First-principles data

## zinc-blende SiGe in F-43m, no. 216, +1.6% (110) biaxial strain, out-of-plane dimension fixed
PET-MAD-S 1.6 (machine-learned potential) results
energy relative to the unstrained cell: 6.273 meV/atom
mean in-plane stress, positive in tension: 2.858 GPa

## In5P2As3 in Imm2, +2% biaxial strain in the (010) plane, other dimensions held
DFT-PBE results
energy relative to the unstrained cell: 8.437 meV/atom
mean in-plane stress, positive in tension: 2.281 GPa

## rhombohedral Al2PAs in R3m, no. 160, biaxial ε_∥ = -0.5%, (0001) plane
GFN1-xTB (tight binding) results
energy relative to the unstrained cell: 0.497 meV/atom
mean in-plane stress, positive in tension: -0.754 GPa

## monoclinic ZnC2Se2 in Pc, no. 7, biaxial ε_∥ = +1.2%, (010) plane
DFT-PBEsol results
energy relative to the unstrained cell: 1.010 meV/atom
mean in-plane stress, positive in tension: 1.343 GPa

## orthorhombic Pt4GeSi3 in Pmc21, no. 26, +1% axial strain in the [010] direction
DFT-PBE results
energy relative to the unstrained cell: 0.749 meV/atom
uniaxial stress, positive in tension: 1.625 GPa

## LiCu3 in I4/mmm, -0.5% biaxial strain in the (110) plane
PET-MAD-S 1.6 (machine-learned potential) results
energy relative to the unstrained cell: 0.350 meV/atom
mean in-plane stress, positive in tension: -0.955 GPa

## wurtzite magnesium oxide in P63mc, no. 186, +3% shear, axes [11-20] and [1-100]
rigid-ion Morse (force field) results
energy relative to the unstrained cell: 0.933 meV/atom
shear stress: 0.828 GPa

## monoclinic Y2ScIn3N6 in C2, no. 5, +1.6% axial strain in the [001] direction
DFT-r2SCAN results
energy relative to the unstrained cell: 2.676 meV/atom
uniaxial stress, positive in tension: 4.252 GPa

## monoclinic SnCO4 in Cc, no. 9, biaxial ε_∥ = -1%, (001) plane
PET-MAD-S 1.6+D3(BJ) (machine-learned potential) results
energy relative to the unstrained cell: 0.861 meV/atom
mean in-plane stress, positive in tension: -1.163 GPa

## Ba3ZrTi2O9 in Cmm2, +0.8% biaxial strain in the (100) plane
DFT-r2SCAN results
energy relative to the unstrained cell: 1.361 meV/atom
mean in-plane stress, positive in tension: 2.231 GPa

## rhombohedral NaAgClBr in R3m, no. 160, +3% (0001) biaxial strain, out-of-plane dimension fixed
PBE+D3 results
energy relative to the unstrained cell: 8.069 meV/atom
mean in-plane stress, positive in tension: 1.681 GPa

## tetragonal CdHgSe2 in P-4m2, no. 115, biaxial ε_∥ = -1%, (001) plane
PET-OMAD-S (machine-learned potential) results
energy relative to the unstrained cell: 0.704 meV/atom
mean in-plane stress, positive in tension: -0.393 GPa

## tetragonal BaSrF4 in P4/mmm, no. 123, biaxial ε_∥ = -1%, (100) plane
DFT-PBE results
energy relative to the unstrained cell: 1.186 meV/atom
mean in-plane stress, positive in tension: -1.039 GPa

## trigonal Al2PBi in P3m1, no. 156, biaxial ε_∥ = +0.8%, (11-20) plane
DFT-PBEsol results
energy relative to the unstrained cell: 1.200 meV/atom
mean in-plane stress, positive in tension: 0.906 GPa

## WMoS2Se2 in Cm, +1.6% uniaxial strain along [010], other dimensions held
PBE+D3(BJ) results
energy relative to the unstrained cell: 2.925 meV/atom
uniaxial stress, positive in tension: 3.253 GPa

## In4Sb3I3 in P2/m, -2.25% biaxial strain in the (001) plane
optB86b-vdW results
remark: doubtful: it includes the strain energy of another functional's geometry
energy relative to the unstrained cell: 8.793 meV/atom